{"compound": "a-InGaO (In:Ga = 2:1)", "system": "O atom (neighbours Ga at 1.97 Å (which has 4 O), Ga at 2.10 Å (5 O), In at 2.12 Å (6 O), In at 2.23 Å (7 O); 1.89 Å from the defect) at an O vacancy (charge +2; the missing O was bonded to 2 In and 1 Ga; nearest metals Ga at 2.0 Å, In at 2.3 Å, In at 2.5 Å, Ga at 2.7 Å and In at 3.0 Å)", "method": "r2SCAN ΔSCF", "remark": "not checked against measurements; a learned potential made the glass; without the cell's charged background, about 0.2 eV higher per unit of positive charge", "O 1s chemical shift in binding energy, referenced to the average of all O sites in the defect-free film [eV]": 0.74}
{"compound": "Ru(10-10) slab, initially bare, with F surface coverage of 17.4 atoms per square nanometre", "system": "surface area of 0.92 nm² per cell", "method": "r2SCAN+rVV10", "remark": "a rebuilt layer, which a real surface needn't reach; its electronic state is in doubt; r2SCAN+rVV10's magnetism here may be an artefact", "avg. Bader partial charge, added F on 2 Ru [e]": -0.58, "average F–Ru bond length of added F bonded to 2 Ru [Å]": 2.066}
{"compound": "reaction Ni(EtCp)2* → Ni(cyclo[C(CHCH3)CHCHCHCH])(EtCp)* + H* on Ni/Si-terminated NiSi(111) precovered with 7.8 Ni per nm²", "system": "in-plane cell area 1.54 nm²", "method": "RPBE//rev-vdW-DF2", "transition-state energy referenced to the vapor-phase reactant [eV]": 0.40}
{"compound": "monoclinic hafnium oxide", "system": "N–Ta complex (N_O–Ta_Hf), global-minimum configuration found for each charge state", "method": "DD-r2SCAN", "remark": "not checked against measurements", "P_min (q = 0), lowest principal value of the elastic dipole tensor Pij (P > 0 for expansion) [eV]": -5.5, "second-largest principal component of the elastic dipole tensor for charge state 0 (positive if the defect expands the lattice) [eV]": -2.9, "maximum eigenvalue of the elastic dipole tensor Pij for q = 0 (positive = expansive) [eV]": -1.5}
{"compound": "Ga-substituted Zn2SnO4 (P4122) (3.12% Zn-site substitution, [Ga] = 7.7×10²⁰ cm⁻³)", "system": "ordered array of neutral impurities, 6 nearest-neighbor O, pure host's r2SCAN lattice, local symmetry 2, spin-orbit coupling neglected", "method": "LAK on r2SCAN geometries", "remark": "not checked against measurements; another form is close in energy, and other methods may prefer it", "EF − EC (rigid-band approximation, undoped host at the same electron concentration) [eV]": 0.945, "density of states at the Fermi energy for a rigid-band model of the pristine host with equal electron density [per eV per cm³]": 1.5e+21}
{"compound": "Ga_i in amorphous Al3O3N", "system": "+1 charge state, Fermi level at the middle of the gap, averaged over supercells using the most stable site in each", "method": "r2SCAN+rVV10 on r2SCAN geometries", "remark": "not checked against measurements; a learned potential made the glass", "insertion energy relative to bulk Ga [eV]": 1.18, "incorporation energy relative to an isolated Ga atom [eV]": -1.85}
{"compound": "InGaZnO4 (amorphous, quench rate = 270 K/ps)", "system": "O atom (neighbours Ga at 1.84 Å (which has 4 O), Zn at 2.02 Å (4 O), In at 2.03 Å (4 O); 3.01 Å from the defect) at an O vacancy (charge 0; the missing O was bonded to 1 In and 2 Zn; nearest metals Zn at 1.7 Å, Zn at 1.7 Å, In at 2.5 Å, Ga at 3.6 Å and Zn at 3.6 Å), broadening width 1 eV, energies corrected to reproduce the experimental peak in ZnO", "method": "LAK with a full core hole on r2SCAN geometries", "remark": "such values missed their lab check; a learned potential made the glass", "leading-edge position of the O K-edge XAS at σ_abs = 0.25 Mb [eV]": 530.82, "O K-edge XAS centroid (528–548 eV) [eV]": 538.61, "E_peak (O K-edge XAS, peak 1 of 5) [eV]": 531.3, "O K-edge NEXAFS peak energy (2nd peak out of 5) [eV]": 534.7, "energy of the 3rd of 5 absorption maxima at the oxygen K edge [eV]": 539.2, "oxygen K-edge absorption peak energy (4th of 5 peaks) [eV]": 543.8}
{"compound": "hydroxylated monoclinic ZrO2(001) surface (7.5 bridging OH/nm²)", "system": "C atom (in C12H29N3Ta; bonded to N and 3 C) of the adsorbed product of the step O-H* + Ta(NtBu)(NEt2)3 → O-Ta(NtBu)(NEt2)2* + HNEt2, at a coverage of 0.93/nm²", "method": "r2SCAN ΔSCF on r2SCAN+rVV10 geometries", "remark": "not checked against measurements; the product may have lower forms", "core-level C 1s binding-energy shift (relative to C bonded to N and 3 C in gaseous Ta(NtBu)(NEt2)3) [eV]": -0.29, "initial-state part of the C 1s shift (relative to C bonded to N and 3 C in gaseous Ta(NtBu)(NEt2)3) [eV]": 0.60, "final-state (screening) part of the C 1s shift (relative to C bonded to N and 3 C in gaseous Ta(NtBu)(NEt2)3) [eV]": -0.89}
{"compound": "the gas-phase dissociation VCl3(NiPr2) → VCl3 + NiPr2", "method": "ωB97M-V//ωB97X-D3(BJ)", "remark": "not checked against measurements", "bond dissociation energy (BDE) at 0 K [eV]": 2.64}
{"compound": "Ge (germanium)", "system": "Si–F complex (Si_Ge–F_i), at the measured lattice, charge +1, C1 symmetry, local vibrational mode: the 3rd highest of 4, an asymmetric Ge-Si-Ge stretch", "method": "DFT-r2SCAN", "fraction of the mode's kinetic energy localized on the defect's Si atom": 0.80, "squared amplitude of the normalised mass-weighted eigenvector on a Ge atom 2.37 Å from the defect Si, larger of 2 such values": 0.11, "fraction of the mode's kinetic energy on a Ge atom 2.37 Å from the defect's Si atom (smaller fraction of 2 such atoms)": 0.08, "angle between ⟨110⟩ and the displacement of the defect Si atom [deg]": 9}
{"compound": "GaSb (gallium antimonide)", "system": "substitutional Pt impurity at the Ga site, Δμi = 0 for all elements, relative to the elemental phases", "method": "rev-vdW-DF2 with HSE06 band edges", "remark": "an unsure finite-size correction; not checked against measurements", "E_form (EF at midgap) [eV]": 0.84, "stable charge state q at midgap EF [e]": -1}
{"compound": "N vacancy near the interface of SiO2 on Si3N4 (model 2)", "system": "6.3 Å from interface 2 in a-Si3N4, coordinated by 3 Si", "method": "DFT-HSE06", "remark": "one site in one model; shallow levels aren't counted; its rebonding leaves an atom further out short of a bond; the defect moves or rebonds away from this site", "equilibrium charge state for EF = E_VBM of a-Si3N4 [e]": 3, "q at EF = E_CBM of amorphous Si3N4 [e]": -3}